| Compound | Symmetry | Case | Functional | Remark | Result |
|---|---|---|---|---|---|
| Rh(CH2CHCH2)3 adsorbed on Rh(211) | - | - | r2SCAN+rVV10//rev-vdW-DF2 | the same calculation in rev-vdW-DF2 missed its lab check; some starts fell apart, so it may be short-lived; the slab's lower magnetic state isn't used | chemisorption or physisorption energy (negative if bound) -4.99 eV; formation energy w.r.t. Rh(s) + CH$_4$(g) + H$_2$(g) 6.50 eV |
| t-HfO$_2$ (101) slab in vacuum (P42/nmc, 6 cation layers) | - | indexed with a = 3.6 Å, b = 3.6 Å, c = 5.2 Å, (1×2) surface cell, unpassivated | PBEsol on r2SCAN+rVV10 geometries | not checked against measurements; it may have no barrier to the lower form; only metastable | γ$_{surf}$ (mean of both faces) 1.22 J/m2; E − E(bulk monoclinic P21/c) 419.5 meV per cation; abs. face-to-face vacuum-level offset 0.00 eV |
| amorphous In-Ga-Zn oxide (In:Ga:Zn = 10:1:1) | - | In atom (bonded to 5 O; 2.26 Å from the defect) at an O vacancy holding one H (charge -1; as H on metal; the missing O was bonded to 3 In and 1 Zn; nearest metals In at 1.7 Å, In at 2.0 Å, In at 2.3 Å, In at 3.5 Å and In at 3.9 Å) | DFT-r2SCAN | not checked against measurements; a learned potential made the glass; it may ionize in a larger cell; metals trap two of the electrons, and in HSE06 such forms are almost never as stable as charge +1; without the cell's charged background, about 0.2 eV higher per unit of positive charge; with the core hole its sign may differ | initial-state In 1s core-level shift (CLS) from the mean In binding energy in the defect-free film 0.13 eV; defect-induced initial-state shift in the In 1s binding energy of the same atom 0.32 eV |
| interstitial H near the interface of pseudomorphic Ge on Si(001) | - | 2.7 Å into the Si from interface 1, bonded to 1 Ge + 1 Si at charge +1, bonded to 1 Si at charge -1, Fermi level at the VBM of Ge, against H2 molecules | DFT-r2SCAN | one site in one model; its depth differs with its charge; not checked against measurements | formation energy for a defect charge of +1 1.93 eV |
| Sc-doped rutile TiO$_2$ with 2 Sc replacing Ti and 1 O vacancy per 12 formula units | - | stress-free Pm cell, most stable ordering found, in the frame of the ideal rutile cell with a ≤ b | DFT (LDA) | not checked against measurements; the rutile cell can't hold a distortion that may lower it; the cell is polar, so this may be a frozen ferroelectric's response; undoped rutile TiO2 comes out much too soft; includes local shifts around the defects | ionic polarization P$_{ion}$ (nominal charges) 5.9 μC cm⁻² |
| substrate-free ZrO$_2$ film 6 cation layers thick, cut parallel to the (100) plane of the antipolar Pbca crystal | - | indices referred to a 10.1 × 5.3 × 5.1 Å cell, 1 × (2 N substituting for 3 O) per 27 Å² surface cell on each side | LDA on r2SCAN+rVV10 geometries | not checked against measurements | γ$_{surf}$ (mean of both faces, relative to the crystal and free NH3 and H2O at 0 K) 4.80 J/m2; E$_{form}$ referenced to monoclinic P21/c bulk and free molecular NH$_3$ and H$_2$O at 0 K 1361.7 meV per cation; parent bulk phase energy with the monoclinic (P21/c) bulk set to zero 26.4 meV per cation; oxygen-to-nitrogen exchange reaction energy of the bare film with NH$_3$, evolving H$_2$O, per 3 O replaced by 2 N (negative when favoured) 4.756 eV; abs. face-to-face vacuum-level offset 0.00 eV |
| non-crystalline InGaZnO$_4$ formed by cooling at 270 kelvin per picosecond | - | O atom (bonded to 1 In and 3 Ga; 3.99 Å from the defect) at interstitial H (charge -1; as H on metal; nearest metals Ga at 1.7 Å, In at 2.3 Å, Ga at 2.5 Å, Ga at 2.6 Å and Zn at 3.1 Å) | DFT-r2SCAN | such values missed their lab check; a learned potential made the glass; usually not the lowest form at this charge | ¹⁷O NMR quadrupolar coupling parameter C_Q -1.35 MHz; EFG tensor asymmetry 0.72 |
| electron-induced dipolar dissociation of gaseous SiH$_2$(NH$_2$)$_2$ into H⁻ and SiH(NH$_2$)$_2$⁺ | - | - | ωB97M-V//ωB97X-D3(BJ) | not checked against measurements | thermochemical threshold E$_{th}$(0 K) 8.96 eV |
| quartz (SiO$_2$) | P3$_2$21 | Sn$_{Si}$–v$_{O}$ complex, net spin moment: 1 μB for charge -1, 0 μB for charge -2 | HISS | the same atoms are lower as another defect; such values missed their lab check | optical ionization energy (vertical) for electron detrapping from charge -2 2.36 eV; vertical PL energy, valence band hole captured by the defect at q = -2 6.61 eV |
| rs-MgO (16-f.u. supercell, 1 Mg replaced with Be) | - | Cm phase under (001) epitaxial strain to match NbN | DFT (LDA) | not checked against measurements | strain energy E$_{strain}$ relative to the zero-stress cell 77.7 meV per formula unit; average in-plane stress (tensile positive) 12.0 GPa; biaxial strain ε (ε > 0 for tension) 5.11 % |
| gaseous MgEt(OH)⁻ | - | doublet, anion of: ethyl(hydroxo)magnesium | ωB97X-D3(BJ) | - | Hirshfeld partial charge on magnesium 0.01 e; ethyl group Hirshfeld charge q(Et) -0.52 e; charge on the hydroxy group from Hirshfeld population analysis -0.49 e; integrated spin density on the Mg atom (Hirshfeld partitioning) 0.79; Hirshfeld spin on the Et ligand 0.15; OH ligand Hirshfeld spin population 0.06 |
| neutral Sc atom interacting with a neutral Tc atom in vacuum | - | spin treatment: unrestricted, state: lowest found | scalar-relativistic CCSD(T) | unlike r2SCAN's | N$_α$ − N$_β$ at R = 0.4 Å 2; N$_α$ − N$_β$ at R = 1.6 Å 0.00 |
| reaction MoCp(CO)2(NO)(g) + 3 O2(g) → Mo(s) + 3 CO2(g) + HCN(g) + 3 CO(g) + 2 H2(g) | - | - | RPBE//rev-vdW-DF2 | this method missed its lab check, putting depositions too far uphill | ΔE$_{el}$ for the reaction -9.24 eV; thermodynamic driving force as ΔG of reaction at 200 °C, each gas at 1 bar -13.02 eV; thermodynamic driving force as ΔG of reaction at 300 °C, each gas at 1 bar -13.70 eV; thermodynamic driving force as ΔG of reaction at 400 °C, each gas at 1 bar -14.38 eV |
| gas-phase reaction Al(MeCp)(CH3)2 → Al(MeCp)(CH3) + CH3 | - | - | rev-vdW-DF2//PBE0-D3(BJ) | not checked against measurements | molar reaction enthalpy at 298 K 304.7 kJ/mol |
| bare Ge(100), with buckled dimers (p(2×2)) | - | Si atom (in Cl3Si; bonded to 3 Cl, and to Ge of the surface) of reacted SiCl4 (split into Cl3Si (on Ge) and Cl (on Ge)), coverage 0.78 per nm² | r2SCAN+rVV10 | other products may be lower | smallest bond length d(Si–Cl) 2.04 Å; largest bonded Si–Cl distance 2.06 Å; Si–Ge bond length to the surface 2.35 Å; Δz above the uppermost heavy atom of the adsorbate-free surface 1.7 Å |
| diamond cubic Si | Fd-3m | Se on Si's site next to Sn on Si's site, charge +2, atom: Se with 3 Si at 2.48 Å and 1 Sn at 2.74 Å, part of the defect | PBEsol ΔSCF on r2SCAN geometries | such values missed their lab check, which had only other elements; one k-point can split like atoms by about 0.3 eV; less sure, as charge may have moved towards the hole | ΔE$_B$(Se 3d) relative to Se_Si (q = 0) 1.06 eV |
| gas-phase reaction CH3CH2OH + Si(OH)3(Si(OH)3) → SiH(OH)3 + Si(OH)3(OCH2CH3) | - | second reactant: a molecular model of an oxygen vacancy, which is an Si-Si bond; surface modeled: silica | transition-state theory with Eckart tunneling on PW6B95-D3(BJ)//ωB97X-D3(BJ) | not checked against measurements | base-10 logarithm of the limiting high-pressure rate constant k$_∞$ in cm³ molecule⁻¹ s⁻¹ at 100 °C -29.5; base-10 logarithm of the limiting high-pressure rate constant k$_∞$ in cm³ molecule⁻¹ s⁻¹ at 200 °C -26.7; base-10 logarithm of the limiting high-pressure rate constant k$_∞$ in cm³ molecule⁻¹ s⁻¹ at 300 °C -24.8; base-10 logarithm of the limiting high-pressure rate constant k$_∞$ in cm³ molecule⁻¹ s⁻¹ at 400 °C -23.5 |
| amorphous phase of In-Ga-Zn-O with 3:1:1 cation stoichiometry | - | Ga atom (with a share of the trapped electrons; neighbours O at 1.85, 1.86 and 1.90 Å; nearest metal Ga at 2.34 Å; 5.69 Å from the defect) at interstitial H (charge -1; as a hydroxyl; nearest metals Ga at 2.5 Å, In at 2.7 Å, In at 3.0 Å, In at 3.0 Å and In at 3.3 Å) | r2SCAN ΔSCF | not checked against measurements; a learned potential made the glass; it may ionize in a larger cell; metals trap two of the electrons, and in HSE06 such forms are almost never as stable as charge +1; includes a lasting rearrangement of the glass; without the cell's charged background, about 0.2 eV higher per unit of positive charge | core-electron binding energy shift ΔCEBE of Ga 2p from the Ga mean in the defect-free film -0.72 eV |
| 4H-SiC | P6$_3$mc | B$_{C}$–B$_{C}$ complex, 4H polytype, charge +1, spin 1/2, on the quasi-cubic site of C and the quasi-cubic site of C, about C1 symmetry, nucleus: C with 4 Si at 1.88 to 1.90 Å, 3.24 Å from the atom with the most spin | r2SCAN on HSE06 geometries | probably depends on the cell's size | net spin within the atom's Voronoi cell 0.038 electrons |
| tetragonal (P42/nmc) HfO$_2$:La with La at a cation-site fraction of 12.5% and compensating V_O at an O-site fraction of 3.12% | - | zero stress, one Hf$_{28}$La$_4$O$_{62}$ special quasirandom structure (SQS) | r2SCAN+rVV10 | the tetragonal cell is distorted, and is tetragonal only on average; nearer to cubic than to tetragonal | cell volume normalised by the number of cation sites 34.22 Å^3 |
| gas-phase reaction Al(N(CH3)2)2Cl → Al(N(CH3)2)Cl + N(CH3)2 | - | - | PBE0-D3(BJ) | not checked against measurements | molar reaction enthalpy at 298 K 357.7 kJ/mol; molar reaction entropy at 298 K, 1 bar 193 J/(mol K) |
| ZnO (P63mc) with F on 1.39% of the O sites (5.9×10²⁰ cm⁻³) | - | periodic array of neutral dopants, at the undoped r2SCAN lattice, no spin-orbit coupling | TASK on r2SCAN geometries | not checked against measurements | E$_F$ − E$_{CBM}$ 0.785 eV |
| β-Si$_3$N$_4$ | P6$_3$/m | Al$_{Si}$–C$_{N}$ complex, charge +1, spin 1/2, on the N site with 3 Si at a mean 1.73 Å, about C1 symmetry, nucleus: Si with 3 N at 1.71 to 1.73 Å and 1 C at 1.93 Å, 1.93 Å from the atom with the most spin, the higher in isotropic coupling's size of 2 such | PBEsol on HSE06 geometries | the isotropic part lacks core polarization | ²⁹Si isotropic hyperfine coupling constant 16.2 MHz; axial component b of the ²⁹Si hyperfine tensor (A∥ = a + 2b) -1.55 MHz |
| electron-induced dipolar dissociation of gaseous GeH$_2$(C$_2$H$_4$) into H⁻ and GeH(C$_2$H$_4$)⁺ | - | - | r2SCAN-D4//ωB97X-D3(BJ) | not checked against measurements | thermochemical threshold E$_{th}$(0 K) 9.23 eV |
| SCl⁺ + F + 2e⁻ channel in electron ionization of gaseous SFCl | - | - | CCSD(T)//ωB97X-D3(BJ) | not checked against measurements | thermochemical threshold E$_{th}$(0 K) 13.07 eV |
| OH-terminated a-MoO$_3$ (4.1 OH/nm²) as a model for molybdenum native oxide | - | reaction Ru(tmm)(CO)3 → Ru(tmm)(CO)2* + CO (Ru(tmm)(CO)3 = tricarbonyl(trimethylenemethane)ruthenium) at a full inhibitor layer of (dimethylamino)trimethylsilane (bound by SiMe3(NMe2) + H* → SiC3H9* + C2H7N; 2.7 per nm²), less one molecule per cell,, in-plane cell area 1.46 nm² | HSE06-D3(BJ)//r2SCAN+rVV10 | not checked against measurements; one patch of a glass that a learned potential made | reaction energy from the separated reactants to the adsorbed products 0.40 eV; reaction energy from the separated reactants to the separated products 0.59 eV |
| BN | F$\bar{4}$3m | point defect W$_{i}$, in the most stable geometry along its diffusion pathway | DFT-HSE06 | a rival form or path lies close; not checked against measurements | relaxation volume for q = +2, E$_F$ at the VBM 25.2 Å^3; relaxation volume for q = +2, E$_F$ at the CBM 26.2 Å^3 |
| gas-phase dissociative ionization e⁻ + Hf(OiPr)3 → Hf(OiPr)2 + OiPr⁺ (rearranged) + 2 e⁻ | - | - | r2SCAN-D4//ωB97X-D3(BJ) | not checked against measurements | thermochemical threshold E$_{th}$(0 K) 10.95 eV |
| the aqueous oxidation of the Si-Sb bond of SiH2(OH)-SbH2 (a cluster model of antimony-doped silicon) by peracetic acid | - | 3 further explicit waters, etchant at 1 mol/L, multistep oxidation | LC-ωPBE-D3(BJ)/SMD//B3LYP-D4 | this method missed its lab check | complexation free energy at 25 °C (reactant complex minus separated reactants) 17.6 kJ/mol; Gibbs energy of the first transition state relative to the separated reactants (Sb-O forms and O-O breaks, 25 °C) 105.4 kJ/mol; Gibbs energy of the first intermediate relative to the separated reactants (with the bond whole after the oxidant has split, 25 °C) -247.5 kJ/mol; Gibbs energy of the second intermediate relative to the separated reactants (with the bond whole after the oxidant has split, 25 °C) -235.6 kJ/mol; Gibbs energy of the third transition state relative to the separated reactants (Si-O forms and Si-Sb breaks, 25 °C) -185.0 kJ/mol; relative Gibbs energy of the post-reaction complex (25 °C, separated reactants as zero) -405.6 kJ/mol |
| the reaction RuF* → Ru* + F* on Ru(0001) precovered with 11.8 O per nm² | - | 1.02 nm² cell | optB88-vdW//rev-vdW-DF2 | the same calculation in rev-vdW-DF2 missed its lab check on clean surfaces' barriers; the products may have a lower form, or attract; the top lies below the separated reactants or products | transition-state energy relative to the separately adsorbed products -0.16 eV |
| gas-phase dissociation P(OEt)2 → P(OEt) + OEt | - | - | r2SCAN-D4//ωB97X-D3(BJ) | not checked against measurements; a structure keeps a stray imaginary mode | bond strength (BDE, 0 K) 3.36 eV |
| first transition state in the aqueous cleavage of the Si-C bond of SiF3-CH2SiH3 (a cluster model of SiC or SiCO) by acid hydrolysis with H3O⁺ | - | 3 further explicit waters, etchant at 1 mol/L, associative path; at this point: Si-O forms | B3LYP-D4/C-PCM | the vibrations don't confirm a saddle | internuclear distance of the scissile Si–C bond to the leaving group 1.818 Å; imaginary frequency (absolute value) 26 cm⁻¹; interatomic distance r(Si-O) for the developing bond 2.938 Å; angle of the bond being formed to the leaving-group bond 81 deg |